Computed values

| compound | case | method | remark | ²⁵Mg isotropic hyperfine coupling constant [MHz] | axial component b of the ²⁵Mg hyperfine tensor (A∥ = A_iso + 2b) [MHz] |
|---|---|---|---|---|---|
| 4H-silicon carbide | C on the Si site adjacent to Mg replacing Si, 4H polytype, charge +1, spin 3/2, on the hexagonal site of Si and the quasi-cubic site of Si, about Cs symmetry, nucleus: Mg with 4 C at 2.13 to 2.24 Å, part of the defect, 3.02 Å from the atom with the most spin | PBEsol on HSE06 geometries | the isotropic part lacks core polarization | 2.50 | 0.66 |